Computed values

[PBE0-D3(BJ)//ωB97X-D3(BJ)] gas-phase dissociative ionization e⁻ + Ta(NMe2)2 → Ta(NMe2) + NMe2⁺ (rearranged) + 2 e⁻ (remark: not checked against measurements): thermochemical threshold energy at 0 K = 9.72 eV
[LDA] parallel-stacked CdI₂-type ZnBr₂-on-ZrSe₂ bilayer, AbC AbC, registry given bottom first, anions in caps, strained to a shared lattice constant a (remark: not checked against measurements): interlayer spacing between the facing atomic planes = 2.980 Å, electrostatic potential step (vacuum above minus below) = 157.6 mV, interlayer shear mode of rigid layers = 17.0 cm-1, interlayer breathing mode of rigid layers = 32.3 cm-1
[HSEsol] cubic BAs [F-43m], As on B's site next to As on B's site, in its lowest form at each charge (remark: not checked against measurements): lowest principal value of the elastic dipole (positive if it expands the crystal) (charge +1, Fermi level at the valence band top) = 21.0 eV, middle principal value of the elastic dipole (positive if it expands the crystal) (charge +1, Fermi level at the valence band top) = 32.4 eV, highest principal value of the elastic dipole (positive if it expands the crystal) (charge +1, Fermi level at the valence band top) = 38.1 eV
[ωB97M-V/SMD//B3LYP-D4] the intermediate in the aqueous cleavage of the Si-O bond of Si(OH)3-OB(OH)2 (a cluster model of borosilicate glass) by H2PO4⁻, 3 further explicit waters, etchant at 1 mol/L, associative path; at this point: adduct: Si-O Wiberg bond order (bond to the leaving group) = 0.55, intrinsic atomic orbital charge on the central Si = 1.88 e, intrinsic atomic orbital charge on the leaving O = -0.89 e
[HSE06 on r2SCAN geometries] amorphous InGaZnO₄, metal with a share of the trapped electrons at an O vacancy holding one H (charge -1; with two electrons trapped on metals) (remark: such values missed their lab check; a learned potential made the glass; some sites may ionize in a larger cell; some sites include a lasting rearrangement of the glass; most sites are probably less stable than at charge +1): size of the quadrupole coupling C_Q of ⁶⁷Zn (mean over 27 sites where that is Zn) = 22.3 MHz, size of the quadrupole coupling C_Q of ⁶⁷Zn (lowest of 27 sites where that is Zn) = 9.6 MHz, size of the quadrupole coupling C_Q of ⁶⁷Zn (highest of 27 sites where that is Zn) = 49.0 MHz, scatter (1σ) of the size of the quadrupole coupling C_Q of ⁶⁷Zn (over 27 sites where that is Zn) = 10.1 MHz, size of the quadrupole coupling C_Q of ⁶⁷Zn (mean over the 5 sites where it's bonded to 2 O and 1 H) = 28.7 MHz, size of the quadrupole coupling C_Q of ⁶⁷Zn (mean over the 15 sites where it's bonded to 3 O) = 19.8 MHz
[RPBE//rev-vdW-DF2] the reaction HCHO* → HCO* + H* on Rh(111) precovered with 1.9 (MeCp) per nm², 1.57 nm² cell (remark: not checked against measurements): reaction energy (each species adsorbed separately) = -0.35 eV
[r2SCAN+rVV10//rev-vdW-DF2] reaction Al(Me-amd)(C2H5)2* → Al(Me-amd)(C2H5)* + C2H5* on Al/Cu-terminated θ-CuAl2(101), Me-amd: N,N'-dimethylacetamidinate (remark: the same calculation in rev-vdW-DF2 missed its lab check): activation barrier from the adsorbed reactant = 0.19 eV, energy of the transition state relative to the gas-phase reactant = -1.51 eV
[RPBE//rev-vdW-DF2] reaction Al(CH3CH(CH2)CH3)3Cl* + NiCl* → Al(CH3CH(CH2)CH3)2Cl* + Ni(CH3CH(CH2)CH3)Cl* on Al-terminated NiAl(100): activation barrier from the separately adsorbed reactants = 0.77 eV
[ωB97M-V/SMD//B3LYP-D4] Int-2 in the breaking of the hafnium–oxygen bond of Hf(OH)₃–OHf(OH)₃ (cluster model for HfO₂) by aqueous HF₂⁻ with NH₄⁺, 3 further explicit waters, etchant at 1 mol/L, its parts already together, a path on which the metal first binds the new group; at this point: with the bond whole and a new group other than water on the metal: Hf-O Wiberg bond order (bond to the leaving group) = 0.43, intrinsic atomic orbital charge on the central Hf = 1.75 e, intrinsic atomic orbital charge on the leaving O = -0.81 e
[ωB97X-D3(BJ)] gas-phase ligand-exchange reaction WOF₄ + Ga(CH₃)₃ → WO(CH₃)F₃ + Ga(CH₃)₂F: W-C distance (new bond in the first product) = 2.11 Å, W-C Mayer bond order (new bond in the first product) = 1.05, Hirshfeld charge on the W in the first product = 0.92 e, Ga-F distance (new bond in the second product) = 1.78 Å, Ga-F Mayer bond order (new bond in the second product) = 0.93, Hirshfeld charge on the Ga in the second product = 0.59 e
[PBEsol] (101)-oriented alpha-cristobalite SiO₂ with 4.9 Q3 Si-OH surface sites per nm², band of the antisymmetric Si-C stretch of CH3 bonded to Si (mixed with the motion of the slab's own bonds; rock of CH3 bonded to Si; 2 modes per cell) at the reacting site before the step O-SiMe3* + SiCl4 → O-SiCl3* + SiMe3Cl (earlier: SiMe3(NMe2) binds at O-H and loses NMe2 as HNMe2), 1.6 nm² supercell (remark: not checked against measurements; less sure, as it couples to atoms that were held; rough, from few k-points): infrared intensity (per cell, summed over both in-plane directions) = 260 km/mol
[PBEsol ΔSCF on HSE06 geometries] a-HfO₂ on a-InGaZn₄O₇, Hf atom (bonded to 5 O at 2.02 to 2.31 Å and 1 Ga at 3.13 Å; 2.0 Å from the defect's centre; 0.3 Å into the amorphous HfO2 from the interface) at an O vacancy (charge 0; 0.6 Å into the amorphous InGaZn4O7 from the interface) in a stack (remark: atoms' shifts narrowly missed their lab check; one small model of the interface; the frozen core made Hf's shifts 21% too large in test molecules): core-level Hf 4f binding-energy shift (relative to the mean line inside the amorphous HfO2 without the defect) = 0.01 eV, initial-state part of the Hf 4f shift (relative to the mean line inside the amorphous HfO2 without the defect) = 0.29 eV, final-state (screening) part of the Hf 4f shift (relative to the mean line inside the amorphous HfO2 without the defect) = -0.28 eV
[PBEsol on r2SCAN geometries] TaN [P-6m2], Os migration by the interstitial mechanism (remark: not checked against measurements): migration barrier (within the (001) plane) = 1.67 eV, upper bound on the migration barrier (in all three dimensions) = 3.44 eV, solution energy at the highest saddle (against bulk Os) = 14.70 eV
[harmonic transition-state theory on rev-vdW-DF2] reaction Co(tmeda)Cl2* → Co(tmeda)Cl* + Cl* on Co/Si-terminated CoSi(100) precovered with 14.1 Si per nm², 1.56 nm² cell, tmeda: tetramethylethylenediamine (remark: this method missed its lab check on clean surfaces' barriers; the surface itself rearranges; may be too fast, as any rise to the separated fragments isn't counted): log10 of the reaction probability per collision from the gas (300 °C) = 0.0
[HSE06 on r2SCAN geometries] amorphous In-Zn-O with In:Zn = 5:1, O atom (bonded to 3 In; 2.86 Å from the defect) at two interstitial H from a split H2 (charge 0; as one H on metal and a hydroxyl; the metals nearest to either H are In at 1.8 Å, Zn at 2.3 Å, Zn at 2.4 Å, In at 2.8 Å and In at 2.8 Å) (remark: such values missed their lab check; a learned potential made the glass): quadrupole coupling C_Q of ¹⁷O = 4.74 MHz
[ωB97M-V//ωB97X-D3(BJ)] the gas-phase dissociative electron attachment e⁻ + NbCl5(OMe2) → NbCl4(OMe2)⁻ + Cl (remark: not checked against measurements; far from the other functionals): thermochemical threshold energy at 0 K = 0.36 eV
[DD-r2SCAN] bixbyite In₂O₃, V_{In}–Mg_{In}, 6-fold O-coordinated In site (mean distance 2.18 Å) and 6-fold O-coordinated In site (mean distance 2.19 Å), total magnetic moment 0 μB for q = -2 and 1 μB for q = -3, metastable configuration for q = -2 (remark: one charge is never the lowest (negative U); a lower electronic state was found; the pair isn't bound at some charges; one vibration describes it poorly; from an extrapolated curve; such barriers missed their lab check, and real ones can be far lower): Marcus capture barrier (electron capture at charge -2) = 0.46 eV
[r2SCAN] an O vacancy near the interface of amorphous Al2O3 on ZnO(11-20), 4.2 Å into the amorphous Al2O3 from interface 1, at a site bonded to 3 Al, Fermi level at the VBM of ZnO, against O2 molecules (remark: one site in one model; a lower structure may be missing; not checked against measurements): formation energy (charge +2) = -0.05 eV
[r2SCAN+rVV10] a-Y₂Si₂O₇, one triplet O2 molecule, solute at rest in its lowest-energy site in one amorphous cell, centred 2.36 Å from the nearest atom of the solute-free host, minimum solute–host separation r(O–Y) = 2.55 Å (remark: a learned potential made the glass; the search can miss sites where the gas takes an electron or reacts): harmonic wavenumber of the guest with the glass held still (highest mode) = 1570 cm-1, harmonic wavenumber of the guest with the glass held still (2nd highest mode) = 230 cm-1, harmonic wavenumber of the guest with the glass held still (3rd highest mode) = 210 cm-1, harmonic wavenumber of the guest with the glass held still (4th highest mode) = 160 cm-1, harmonic wavenumber of the guest with the glass held still (5th highest mode) = 130 cm-1, harmonic wavenumber of the guest with the glass held still (6th highest mode) = 110 cm-1
[TASK on r2SCAN geometries] I-doped ZnTe (F-43m, 2.8×10²⁰ cm⁻³, 1.56% of Te sites substituted), periodic impurity array (q = 0), undoped r2SCAN+rVV10 latt. params., w/o SOC (remark: the same calculation in HSE06 missed its lab check; the sampled k-points may miss some valleys): Fermi level above the valence band edge = 2.999 eV, rise of the absorption edge = 0.419 eV, optical effective mass of the electrons = 0.257 m_e, unscreened plasma energy = 1.22 eV
[RPBE//rev-vdW-DF2] an adlayer of C2H5 on Al/Cu-terminated η2-CuAl(001) (axes b < c < a), 1.23 nm² cell (remark: not checked against measurements; the surface itself rearranges; at best metastable in rev-vdW-DF2; a forced packing, past saturation; may be far too high, as forms that rebuild the surface were set aside): mean formation energy per adsorbate (9.7 per nm², against CH4(g) and H2(g)) = 2.84 eV
[r2SCAN+rVV10] one adsorbed Fe atom on the bare (110) surface of InAs (remark: this method missed its lab check on metal adatoms; the adatom is metastable, as it's lower once it enters or rearranges the surface; it lies within the top layers, so is no ordinary adatom; functionals disagree on its spin): adsorption energy from the free atom (negative if bound) = -2.598 eV
[PBEsol] Ru diffusion along the coincidence interface of Mo(001) with TiN(001), commensurate 8:9 interface supercell, rotated 45°, TiN strained -0.7%/-0.7% (remark: the same calculation in r2SCAN missed its lab check; an idealized interface): segregation energy from its most stable site in bulk Mo (negative if bound) = -1.84 eV
[RPBE//rev-vdW-DF2] reaction Si3H8* → SiH3SiH2* + SiH3* on Si-terminated tetragonal MoSi2(112) precovered with 3.6 (Cp) per nm², 1.65 nm² surface supercell (remark: the barrier may be too high, as the path starts above the reactants' lowest state; the layer rearranges into a higher form than its reference, and a lower one may exist; the search may have missed a lower arrangement of the layer): energy of the transition state relative to the gas-phase reactant = 2.92 eV
[HISS] cubic diamond (C), Cᵢ, total spin moment of 1 μB in the -1 charge state and 0 μB in the -2 charge state, with a metastable structure in the -1 charge state (remark: such values missed their lab check): emission width at 0 K (electron capture at charge -1) = 0.20 eV, emission width at 0 K (hole capture at charge -2) = 0.20 eV
[PBEsol on r2SCAN geometries] Co atom inserted into amorphous As₂Se₃, defect charge +2, EF at mid-gap, mean over cells (lowest-energy site in each) (remark: not checked against measurements; a learned potential made the glass; the guest binds to a flaw of the glass in some cells): solution energy (against bulk Co) = 0.92 eV, solution energy (against a free Co atom) = -4.90 eV
[RPBE on r2SCAN geometries] hafnium diboride [P6/mmm, hexagonal], zinc incorporated on the boron sublattice, element-rich limits at μi = μi(pure element) or where a vacancy formation energy reaches zero, other compounds neglected (remark: not checked against measurements; may not be converged with the cell's size): solution energy (Hf-rich, Zn from bulk Zn) = 1.70 eV, solution energy (B-rich, Zn from bulk Zn) = 3.17 eV
[LDA on r2SCAN+rVV10 geometries] orthorhombic (Pca2_1) Hf₀.₅Zr₀.₅O₂(001) ferroelectric capacitor with Mo(110) electrodes at zero bias, 8 cation planes thick, ordered alloy, bcc Mo strained to fit the film, single domain, polarization counted from cubic fluorite, with Si in place of all the outermost cations at its top interface, polarized away from the top interface (remark: the same calculation in HSE06 missed its lab check): electron barrier (interface that the polarization points away from) = 1.40 eV
[transition-state theory on RPBE//r2SCAN+rVV10] β-Si3N4(0001) with 6.0 NH2 and 6.0 NH per nm², etch step (*N)2(*NH)Si(OH) + HCl(g) → (*N)2(*NH)SiCl + H2O(g) (HCl replacing OH), 1.50 nm² cell (remark: r2SCAN+rVV10 missed its lab check on barriers; a higher saddle may lie on the way): log10 of the rate of crossing the barrier in s⁻¹ (from the gas at 1 Torr, per free site, 250 °C) = -16.8, log10 of the rate of crossing the barrier in s⁻¹ (from the gas at 1 Torr, per free site, 600 °C) = -8.9
[HSE06 on r2SCAN geometries] GaAs [F4̄3m], P substituting for As at the Ga core of a 30° Shockley partial, Burgers vector 1/6⟨112⟩, line along ⟨110⟩, glide plane (111), core structure: glide set, with its core atoms paired along the line, one defect per 16.0 Å of line (remark: the same calculation in r2SCAN missed its lab check in Si): binding energy to the dislocation (positive if they attract, charge 0) = 0.08 eV
[r2SCAN] substitutional Fe on an Ga site near the amorphous SiO₂/amorphous InGaZnO₄ interface, 2.6 Å deep in a-InGaZnO₄, measured from interface 1 (remark: one site in one model; shallow levels aren't counted): stable charge with the Fermi level at the VBM of amorphous InGaZnO4 = 1 e, stable charge with the Fermi level at the CBM of amorphous InGaZnO4 = 0.00 e
[LAK with a full core hole on r2SCAN geometries] amorphous In-Zn-O with In:Zn = 2:1, O atom (neighbours Zn at 1.98 Å (which has 3 O), Zn at 2.09 Å (5 O), In at 2.20 Å (6 O), In at 2.23 Å (5 O); 2.45 Å from the defect) at an O vacancy (charge 0; the missing O was bonded to 3 In and 1 Zn; nearest metals In at 1.7 Å, Zn at 1.8 Å, In at 2.2 Å, In at 3.0 Å and In at 3.3 Å), 1 eV broadening, energies calibrated against the measured ZnO peak (remark: such values missed their lab check; a learned potential made the glass; it may ionize in a larger cell): onset of the O K-edge absorption (where the cross-section reaches 0.25 Mb) = 530.84 eV, centroid of the O K-edge absorption (over 528 to 548 eV) = 538.24 eV, peak energy of the O K-edge absorption (1st of 3 peaks) = 532.8 eV, peak energy of the O K-edge absorption (2nd of 3 peaks) = 534.5 eV, peak energy of the O K-edge absorption (3rd of 3 peaks) = 537.6 eV